formula & system & functional & remark & 0 K thermochemical threshold energy [eV] \\
\hline
gas-phase dissociative electron attachment e⁻ + NEt3 → CH3CH2N(CH2)CH2CH3⁻ + CH3 & parent molecule: triethylamine & r²SCAN-D4//ωB97X-D3(BJ) & not checked against measurements & 3.29 \\
gas-phase dissociative ionization e⁻ + Sn(OtBu) → Sn + OtBu⁺ (rearranged) + 2 e⁻ & - & CCSD(T)//ωB97X-D3(BJ) & not checked against measurements; an atom's spin-orbit lowering may be too small & 9.23 \\
gas-phase dissociative ionization e⁻ + OsMe2 → OsMe⁺ + CH3 + 2 e⁻ & - & CCSD(T)//ωB97X-D3(BJ) & not checked against measurements & 10.45 \\
gas-phase dissociative electron attachment e⁻ + i-C3F7I → CF3CFICF2⁻ (as loosely held pieces) + F & parent molecule: heptafluoro-2-iodopropane & B2GP-PLYP-D3(BJ)//ωB97X-D3(BJ) & not checked against measurements & 1.55 \\
gas-phase dissociative ionization e⁻ + SnMe3(NEt2) → SnMe2(NEt2) + CH3⁺ + 2 e⁻ & - & B2GP-PLYP-D3(BJ)//ωB97X-D3(BJ) & not checked against measurements & 12.53 \\
dissociative attachment process e + TeO$_{2}$F → O + TeOF⁻ in the gas phase & - & PBE0-D3(BJ)//ωB97X-D3(BJ) & not checked against measurements & 0.58 \\
process e⁻ + ZnCl$_{2}$(PH$_{3}$) → ZnCl(PH$_{3}$)⁻ + Cl (DEA, gas phase, product anion as loosely associated fragments) & - & ωB97M-V//ωB97X-D3(BJ) & not checked against measurements & 2.46 \\
reaction Sb(OH)$_{2}$(g) + e⁻ → Sb(OH)⁺(g) + OH(g) + 2e⁻ & - & B2GP-PLYP-D3(BJ)//ωB97X-D3(BJ) & not checked against measurements & 11.30 \\
gas-phase ion-pair formation e⁻ + MoCp(allyl)(CO) → MoCp(allyl)⁻ + CO⁺ + e⁻ & - & PBE0-D3(BJ)//ωB97X-D3(BJ) & not checked against measurements; a ground state's spin is unsure & 15.29 \\
reaction PHCl(g) + e⁻ → PCl(g) + H⁻(g) & - & ωB97M-V//ωB97X-D3(BJ) & not checked against measurements & 2.32 \\
gas-phase dissociative electron attachment e⁻ + SeMe(SH) → Se(SH)⁻ + CH3 & - & B2GP-PLYP-D3(BJ)//ωB97X-D3(BJ) & not checked against measurements & 0.41 \\
gas-phase dissociative ionization e⁻ + Ta(SiMe3)F4 → Ta(SiMe3)F3 + F⁺ + 2 e⁻ & - & r²SCAN-D4//ωB97X-D3(BJ) & not checked against measurements & 23.73 \\
gas-phase dissociative ionization e⁻ + TeCl(OMe) → Te(OMe) + Cl⁺ + 2 e⁻ & - & B2GP-PLYP-D3(BJ)//ωB97X-D3(BJ) & not checked against measurements & 15.56 \\
dissociative ionization of gas-phase VOF by electron impact to give VF⁺ + O + 2e⁻ & - & B2GP-PLYP-D3(BJ)//ωB97X-D3(BJ) & not checked against measurements & 13.93 \\
reaction RuO$_{3}$F(g) + e⁻ → RuO$_{2}$F(g) + O⁻(g) & - & CCSD(T)//ωB97X-D3(BJ) & not checked against measurements; some of this molecule's thresholds have a large triples correction & 1.82 \\
the gas-phase ion-pair formation e⁻ + SnCl3(OCH2CF3) → SnCl2(OCH2CF3)⁺ (rearranged) + Cl⁻ + e⁻ & - & PBE0-D3(BJ)//ωB97X-D3(BJ) & not checked against measurements & 8.17 \\